* MoNiAg2Al6 (space group Amm2), -3% uniaxial strain along [100]: DFT-PBEsol DOS near E_F (about ±0.2 eV) 0.351 states/eV per atom, E_strain 5.042 meV atom⁻¹, applied uniaxial stress (σ > 0 for tension) -3.565 GPa
* ZrPdAl (space group Imma): AM05 DOS near E_F (about ±0.2 eV) 1.083 states/eV per atom
* AgPbI3 (space group Cmcm): AM05 calculated electronic band gap 1.46 eV
* Ni4Ru3Al (space group Pmmm), -1.5% biaxial strain in the (001) plane: DFT (r2SCAN) largest Al–ligand distance in the first coordination shell 2.589 Å, lattice strain perpendicular to the (001) planes 1.782 %
* Rb2Ag2ZrSe4 (space group C222), at 1 GPa: DFT-PBEsol calculated lowest direct band-gap energy E_dir 1.921 eV
* ScNiGa (space group P-62m): DFT (LDA) (remark: doubtful: it includes the strain energy of another functional's geometry) formation energy from the elements -0.71 eV atom⁻¹
* Fe3Zn (space group Fm-3m): DFT (r2SCAN) (remark: without LO-TO splitting) maximum zone-center phonon frequency (no LO-TO splitting) 283 1/cm
* CuO (space group Cmce): DFT (r2SCAN) (remark: doubtful) cell parameter along the b axis 5.407 Å
* Mn2Fe2Ni3 (space group R3m), at 10 GPa: MEAM (force field) mean atomic volume 11.0 A^3/atom
* Ba2FeNi3P8 (space group P-4m2): HLE17 DOS near E_F (about ±0.4 eV) 0.431 states/eV per atom, spin polarization P close to the Fermi level -20.52 %, max. atomic spin moment m_s 2.201 μB
* Nb2S5 (space group Pnma): MACE-MPA-0 (machine-learned potential) mean atomic volume 24.4 A^3/atom
* Sc6In2N (space group Fm-3m), +3% biaxial strain in the (111) plane: DFT (LDA) DOS near E_F (about ±0.2 eV) 0.975 states/eV per atom